| Compound | Symmetry | Method | Result |
|---|---|---|---|
| CoICl | I212121 | r2SCAN meta-GGA | largest atomic magnetic moment 2.40 Bohr magnetons; Js 0.00 T; energy gain of the FM state over the most stable alternative spin configuration -37 meV per magnetic atom |
| calcite-type InBO3 | R-3c | DFT (PBE) | density ρ 5.30 g/cm3; E_hull (compound itself excluded from the hull) -63 meV atom⁻¹; E_coh 5.61 eV/atom |